First-principles data

Formula	System	Functional	Remark	Result
amorphous InZnO_x (In/Zn = 5/1)	O atom (neighbours Zn at 1.95 Å (which has 3 O), In at 2.08 Å (5 O), In at 2.11 Å (6 O), In at 2.34 Å (6 O); 2.98 Å from the defect) at interstitial H (charge -1; as H on metal; nearest metals Zn at 1.7 Å, In at 2.2 Å, In at 2.4 Å, Zn at 3.1 Å and In at 3.1 Å)	HSE06 ΔSCF on r2SCAN geometries	not checked against measurements; a learned potential made the glass; usually not the lowest form at this charge; includes a lasting rearrangement of the glass; without the cell's charged background, about 0.2 eV higher per unit of positive charge	O 1s core-level binding energy shift relative to the O average in the defect-free film 0.42 eV
amorphous mixed oxide of indium, gallium and zinc in the atomic proportions 3:1:1	O atom (neighbours Zn at 2.01 Å (which has 5 O), Zn at 2.07 Å (4 O), In at 2.11 Å (5 O), Zn at 2.13 Å (5 O)), quenched structure 8, no defects	LAK ΔSCF on r2SCAN geometries	not checked against measurements; a learned potential made the glass	O 1s core-level binding energy shift relative to the O average in the defect-free film -0.44 eV
bare hexagonal La2O3(0001)	surface O atom (bonded to 3 La, and to Si of the adsorbate; 0.5 Å above the adsorbate-free surface's top heavy atom) beside reacted Si2H6 (split into SiH3 (on O) and SiH3 (on La)), coverage 0.83 per nm²	r2SCAN ΔSCF on r2SCAN+rVV10 geometries	its lab check passed, but had no case like this; the substrate's O line converged slowly; other products may be lower; a little less sure, as it converged slowly	O 1s CLS relative to the substrate component 2.31 eV; ΔBE_final(O 1s) vs. substrate peak 0.91 eV
orthorhombic-phase (100) Hf0.5Zr0.5O2 on top of a-SiO2	O atom (bonded to 1 Zr at 1.91 Å and 1 Hf at 1.95 Å with an angle of 154°; 2.2 Å from the defect's centre; 0.8 Å into the orthorhombic Hf0.5Zr0.5O2 from the interface) at an O vacancy (charge +2; 3.0 Å into the orthorhombic Hf0.5Zr0.5O2 from the interface) in a stack	HSE06 ΔSCF	atoms' shifts narrowly missed their lab check; one small model of the interface; the alloy is an ordered stand-in	O 1s core-level shift from the average line within undefected orthorhombic-phase Hf0.5Zr0.5O2 -0.18 eV